| Formula | System | Theory | Remark | Result |
|---|---|---|---|---|
| bare Cu2O(111) | surface Cu atom (bonded to H and O; 0.8 Å below the adsorbate-free surface's top heavy atom) beside reacted SiH3(NiPr2) (split into C6H16NSi (on Cu and O) and H (on Cu)), coverage 0.81 per nm² | r2SCAN ΔSCF on r2SCAN+rVV10 geometries | its lab check passed, but had no case like this; another termination may be more stable; the surface is metastable, as it has a lower form; includes a rearrangement of the slab; its calibration, in a metal, may not carry over; other products may be lower; less sure for a transition metal in a compound | Cu 2p3/2 binding energy (referenced to the vacuum level of the adsorbate-free surface, calibrated to one measured line) 937.90 eV |
| clean Cu(111) | surface Cu atom (bonded to 9 Cu, and to Cl of the adsorbate; 0.1 Å above the adsorbate-free surface's top heavy atom; one of 3 alike) beside intact adsorbed Al2Cl6, adsorbate coverage of 1.14 per nm² | r2SCAN ΔSCF on r2SCAN+rVV10 geometries | its lab check passed, but had no case like this; partly dissociated, with a bond stretched by over 18%; at best metastable, as a reacted form is lower | Cu 2p3/2 binding energy (referenced to the Fermi level, calibrated to one measured line) 932.60 eV; XPS chemical shift of Cu 2p3/2 from the substrate component -0.20 eV; initial-state term of ΔEB(Cu 2p3/2) relative to the substrate line -0.33 eV; final-state contribution to the Cu 2p3/2 core-level shift relative to the substrate peak 0.13 eV |